DFT results

Y2CoIr3Ge4 (space group P-4m2, No. 115) / r2SCAN / ⟨V_Bader⟩(Y): 15.1 Å3 / ⟨V_Bader⟩(Co): 14.1 Å3 / ⟨V_Bader⟩(Ir): 23.1 Å3 / ⟨V_Bader⟩(Ge): 15.1 Å3
C10H16N4O2 (space group P-1) / r2SCAN with spin–orbit coupling / spin-orbit-induced spin splitting in the valence band: 0.00 meV / coefficient α of the SOC-induced valence-band spin splitting: 0.00 eV Å / spin splitting of the conduction band: 0.00 meV / coefficient α of the linear-in-k spin splitting in the conduction band: 0.00 eV Å